Simulation summary

AlBiO3 (R-3c) by WC → E_form -2.2 eV per atom
GaAlBe2Si2N6 (P1) by PBEsol → E_form -1.2 eV per atom
HfMo3N2 (P4mm) by RPA@r²SCAN → E_form -0.7 eV per atom
Zr6SiAs2 (P-62m) by BEEF-vdW → E_form -0.9 eV per atom
Cu2B2S2TeSe (C2) by r²SCAN+SOC → E_form -0.2 eV per atom
Sn4S6SeTe (R3m) by LDA (remark: doubtful: it includes the strain energy of another functional's geometry) → E_form -0.4 eV per atom
TiZr2Hf2S10 (R3m) by MACE-MPA-0 (machine-learned potential) → E_form -1.3 eV per atom
YAgTe2 (I-42d) by TM → E_form -0.6 eV per atom
Sn2Ag2Sr (P4/nmm) by LDA → E_form -0.4 eV per atom
ZnPo (F-43m) by SCAN+rVV10 → E_form -0.2 eV per atom
BiNbO4 (Cmcm) by LDA (remark: doubtful: it includes the strain energy of another functional's geometry) → E_form -2.3 eV per atom
aluminum orthoniobate (Cmcm) by PBEsol (remark: doubtful: two programs disagree under PBEsol) → E_form -2.8 eV per atom